DFT results

SnGe3 [R3m], neutral Sn vacancy (V_Sn) (site 2 of 2), 32-atom cell; r2SCAN+SOC; D(E) averaged from about 0.4 eV below to about 0.4 eV above E_F: 0.213 states/eV per atom
Ag5Al [Cmmm], neutral Ag vacancy (site 2 of 3), 36-atom cell; HSE06; D(E) averaged from about 0.4 eV below to about 0.4 eV above E_F: 0.258 states/eV per atom
SnCoGe [F-43m], As substituting for Ge, 1 in 8; HSE06; D(E) averaged from about 0.4 eV below to about 0.4 eV above E_F: 0.362 states/eV per atom
MgTiTa [P4/nmm], Al dopant on a Mg site (Al_Mg), 5.56% Al; r²SCAN; D(E) averaged from about 0.4 eV below to about 0.4 eV above E_F: 0.886 states/eV per atom
Zr3IrRhAuZn3 [P3], neutral Rh-on-Zr antisite, 27-atom cell; LDA; D(E) averaged from about 0.4 eV below to about 0.4 eV above E_F: 0.582 states/eV per atom
AuCr4GaS8 [F-43m], neutral S vacancy (V_S) (next to 1 Au and 3 Cr), 28-atom cell; PBEsol (remark: not the ground state); D(E) averaged from about 0.4 eV below to about 0.4 eV above E_F: 0.291 states/eV per atom; near-E_F spin polarization: -21.45 %; net spin magnetisation per cell: 24.09 Bohr magnetons; max. atomic spin moment m_s: 2.852 Bohr magnetons
Ti8CN4 [R-3m], neutral Ti vacancy (4-fold site), 26-atom cell; r2SCAN+D3(BJ); D(E) averaged from about 0.4 eV below to about 0.4 eV above E_F: 0.481 states/eV per atom
SrPdZnGe2 [I-4m2], neutral Sr self-interstitial (Sr_i), 25-atom cell; HSE06; D(E) averaged from about 0.4 eV below to about 0.4 eV above E_F: 0.235 states/eV per atom
Co2AlSi2 [P-3m1], Pt dopant on an Al site (Pt_Al), 1 in 6; PBEsol; D(E) averaged from about 0.4 eV below to about 0.4 eV above E_F: 0.449 states/eV per atom
ZrVSe4 [P21]; PBEsol; D(E) averaged from about 0.4 eV below to about 0.4 eV above E_F: 0.412 states/eV per atom; near-E_F spin polarization: 65.39 %; max. atomic spin moment m_s: 1.143 Bohr magnetons
WSnS4 [Cm], Ta dopant on a W site (Ta_W), 1 in 6; rVV10; D(E) averaged from about 0.4 eV below to about 0.4 eV above E_F: 0.413 states/eV per atom
Ba2NiGe [R3m], neutral Ni vacancy (V_Ni), 28-atom cell; HSE06; D(E) averaged from about 0.4 eV below to about 0.4 eV above E_F: 0.545 states/eV per atom
ScCu2O4 [C2/c], La dopant on a Sc site (La_Sc), 1 in 4; PBEsol (remark: doubtful: it relaxed to a cell whose proportions differ from the given one's by over 8%); D(E) averaged from about 0.4 eV below to about 0.4 eV above E_F: 0.407 states/eV per atom; near-E_F spin polarization: 22.32 %; net spin magnetisation per cell: 3.133 Bohr magnetons; max. atomic spin moment m_s: 0.239 Bohr magnetons
Mg14NbBi [P-6m2]; r²SCAN; D(E) averaged from about 0.4 eV below to about 0.4 eV above E_F: 0.464 states/eV per atom
La2Cu4Ga3Sn [P-4m2], neutral Cu-on-Ga antisite defect (Cu_Ga) (4-fold site), 30-atom cell; r2SCAN+SOC; D(E) averaged from about 0.4 eV below to about 0.4 eV above E_F: 0.516 states/eV per atom
V6PtGa [Pm-3]; HSE06; D(E) averaged from about 0.4 eV below to about 0.4 eV above E_F: 0.690 states/eV per atom
Ca2RuPt3Si4 [P-4m2], neutral Ca-on-Si antisite defect (Ca_Si) (site 2 of 3), 40-atom cell; HSE06; D(E) averaged from about 0.4 eV below to about 0.4 eV above E_F: 0.285 states/eV per atom
HfTaFe4 [F-43m], neutral Ta-on-Fe antisite, 24-atom cell; PBEsol; D(E) averaged from about 0.4 eV below to about 0.4 eV above E_F: 1.134 states/eV per atom; near-E_F spin polarization: -14.37 %; net spin magnetisation per cell: 18.55 Bohr magnetons; max. atomic spin moment m_s: 1.507 Bohr magnetons
PdAu7Ag4 [P-1], neutral Au vacancy (V_Au) (site 2 of 4), 24-atom cell; r²SCAN; D(E) averaged from about 0.4 eV below to about 0.4 eV above E_F: 0.275 states/eV per atom
MnFe2Ni4Ga [Amm2]; rev-vdW-DF2; D(E) averaged from about 0.4 eV below to about 0.4 eV above E_F: 1.052 states/eV per atom; near-E_F spin polarization: -28.74 %; max. atomic spin moment m_s: 2.892 Bohr magnetons
InMnTiS3 [Cmcm], neutral In vacancy, 36-atom cell; HSE06 (remark: not the ground state); D(E) averaged from about 0.4 eV below to about 0.4 eV above E_F: 0.220 states/eV per atom; near-E_F spin polarization: -45.13 %; net spin magnetisation per cell: 23.27 Bohr magnetons; max. atomic spin moment m_s: 3.962 Bohr magnetons
Zr4CuC2N [R-3m], neutral N-on-C antisite defect (N_C), 32-atom cell; r2SCAN+SOC (remark: doubtful: the cells may differ in a second way, such as a distortion that only some of them made, so their differences needn't come from the stated change); D(E) averaged from about 0.4 eV below to about 0.4 eV above E_F: 0.439 states/eV per atom
HfZrCo2Ni2Zn2 [P-4m2]; HSE06; D(E) averaged from about 0.4 eV below to about 0.4 eV above E_F: 0.550 states/eV per atom
Mg3Ru [I4/mmm], neutral Ru vacancy (V_Ru), 32-atom cell; LDA; D(E) averaged from about 0.4 eV below to about 0.4 eV above E_F: 0.538 states/eV per atom
MgLaSn [P4/nmm], neutral Mg-on-Sn antisite defect (Mg_Sn), 24-atom cell; HSE06; D(E) averaged from about 0.4 eV below to about 0.4 eV above E_F: 0.638 states/eV per atom
VMo [Fd-3m], neutral vanadium vacancy (Vac_V), 32-atom cell; HSE06; D(E) averaged from about 0.4 eV below to about 0.4 eV above E_F: 0.706 states/eV per atom
TaTi5O12 [C2/m]; HISS (remark: doubtful: the cell isn't fully relaxed); D(E) averaged from about 0.4 eV below to about 0.4 eV above E_F: 0.195 states/eV per atom
Ca2RhPdSn4 [Amm2]; MS-PBEl; D(E) averaged from about 0.4 eV below to about 0.4 eV above E_F: 0.370 states/eV per atom
Mo2V2STe7 [P3m1], Cr dopant on a vanadium site (Cr_V) (6-fold site), 1 in 6; r2SCAN+rVV10; D(E) averaged from about 0.4 eV below to about 0.4 eV above E_F: 0.374 states/eV per atom; near-E_F spin polarization: 42.45 %; net spin magnetisation per cell: 7.063 Bohr magnetons; max. atomic spin moment m_s: 2.872 Bohr magnetons
Rb2LiVCl6 [R-3m], Tl substituting for Rb (site 1 of 2), 1 in 8; r²SCAN (remark: doubtful); D(E) averaged from about 0.4 eV below to about 0.4 eV above E_F: 0.200 states/eV per atom
Ba4BiSe2 [I41/amd]; r²SCAN (remark: doubtful: the average over energy may be far from the value at the Fermi level itself, and can even change the other way); D(E) averaged from about 0.4 eV below to about 0.4 eV above E_F: 0.648 states/eV per atom
Sn2Si9C [P3m1], neutral Si vacancy (site 1 of 9), 36-atom cell; LDA (remark: doubtful: a label or description may not fit the structure that was computed); D(E) averaged from about 0.4 eV below to about 0.4 eV above E_F: 0.149 states/eV per atom